Simulation summary

formula; symmetry; functional; result
Ca3Ge5; Cmcm; r²SCAN; "states at the Fermi level per eV per atom of its element (Ca 3d) 0.31; states at the Fermi level per eV per atom of its element (Ge 4s) 0.027; states at the Fermi level per eV per atom of its element (Ge 4p) 0.32"
hexagonal SrZnSi; P-6m2; r²SCAN; "states at the Fermi level per eV per atom of its element (Sr 4d) 0.49; states at the Fermi level per eV per atom of its element (Zn 3d) 0.013; states at the Fermi level per eV per atom of its element (Si 3p) 0.30"
hexagonal La4In5; P63/mcm; r²SCAN; "states at the Fermi level per eV per atom of its element (La 5d) 0.97; states at the Fermi level per eV per atom of its element (La 4f) 0.11; states at the Fermi level per eV per atom of its element (In 5s) 0.054; states at the Fermi level per eV per atom of its element (In 5p) 0.44"
monoclinic CoPd2Pt8; C2/m; r²SCAN; "states at the Fermi level per eV per atom of its element (Co 3d) 0.88; states at the Fermi level per eV per atom of its element (Pd 4d) 1.10; states at the Fermi level per eV per atom of its element (Pt 5d) 1.21"
monoclinic BiSc4TeSe2; P2/m; r²SCAN; "states at the Fermi level per eV per atom of its element (Bi 6s) 0.005; states at the Fermi level per eV per atom of its element (Bi 6p) 0.11; states at the Fermi level per eV per atom of its element (Sc 3d) 0.90; states at the Fermi level per eV per atom of its element (Te 5s) 0.005; states at the Fermi level per eV per atom of its element (Te 5p) 0.063; states at the Fermi level per eV per atom of its element (Se 4p) 0.037"
trigonal YSc3Ni8; P3m1; r²SCAN; "states at the Fermi level per eV per atom of its element (Y 4d) 0.43; states at the Fermi level per eV per atom of its element (Sc 3d) 0.47; states at the Fermi level per eV per atom of its element (Ni 3d) 0.62"
orthorhombic NiRhGe2; Pmc21; r²SCAN; "states at the Fermi level per eV per atom of its element (Ni 3d) 0.41; states at the Fermi level per eV per atom of its element (Rh 4d) 0.45; states at the Fermi level per eV per atom of its element (Ge 4s) 0.047; states at the Fermi level per eV per atom of its element (Ge 4p) 0.21"
monoclinic Ce3Ru2In3; C2/m; r²SCAN; "states at the Fermi level per eV per atom of its element (Ce 5d) 0.45; states at the Fermi level per eV per atom of its element (Ce 4f) 0.79; states at the Fermi level per eV per atom of its element (Ru 4d) 0.20; states at the Fermi level per eV per atom of its element (In 5s) 0.025; states at the Fermi level per eV per atom of its element (In 5p) 0.30"
orthorhombic Y3Ga4Al4; Immm; r²SCAN; "states at the Fermi level per eV per atom of its element (Y 4d) 0.63; states at the Fermi level per eV per atom of its element (Ga 4s) 0.047; states at the Fermi level per eV per atom of its element (Ga 4p) 0.18; states at the Fermi level per eV per atom of its element (Al 3p) 0.23"
orthorhombic Ag2AuBi; Cmcm; r²SCAN; "states at the Fermi level per eV per atom of its element (Ag 4d) 0.038; states at the Fermi level per eV per atom of its element (Au 5d) 0.062; states at the Fermi level per eV per atom of its element (Bi 6s) 0.027; states at the Fermi level per eV per atom of its element (Bi 6p) 0.50"
tetragonal CoRuRh6; P4/mmm; r²SCAN; "states at the Fermi level per eV per atom of its element (Co 3d) 1.06; states at the Fermi level per eV per atom of its element (Ru 4d) 1.05; states at the Fermi level per eV per atom of its element (Rh 4d) 0.85"
monoclinic Rh2GeP; P21/c; r²SCAN; "states at the Fermi level per eV per atom of its element (Rh 4d) 0.16; states at the Fermi level per eV per atom of its element (Ge 4s) 0.021; states at the Fermi level per eV per atom of its element (Ge 4p) 0.090; states at the Fermi level per eV per atom of its element (P 3p) 0.12"
tetragonal CaLa2MgO; P4/mmm; r2SCAN+rVV10; "states at the Fermi level per eV per atom of its element (Ca 3d) 0.48; states at the Fermi level per eV per atom of its element (La 5d) 1.31; states at the Fermi level per eV per atom of its element (La 4f) 0.090; states at the Fermi level per eV per atom of its element (O 2p) 0.028"
NbRh3Sn2; Imma; r²SCAN; "states at the Fermi level per eV per atom of its element (Nb 4d) 0.83; states at the Fermi level per eV per atom of its element (Rh 4d) 0.36; states at the Fermi level per eV per atom of its element (Sn 5s) 0.030; states at the Fermi level per eV per atom of its element (Sn 5p) 0.10"
TiCu4Zn; F-43m; r²SCAN; "states at the Fermi level per eV per atom of its element (Ti 3d) 0.92; states at the Fermi level per eV per atom of its element (Cu 3d) 0.055; states at the Fermi level per eV per atom of its element (Zn 3d) 0.006"
cubic Cu3(AsF6)F6; Im-3m; r²SCAN; "states at the Fermi level per eV per atom of its element (Cu 3d) 1.58; states at the Fermi level per eV per atom of its element (As 4s) 0.002; states at the Fermi level per eV per atom of its element (As 4p) 0.034; states at the Fermi level per eV per atom of its element (F 2p) 0.10"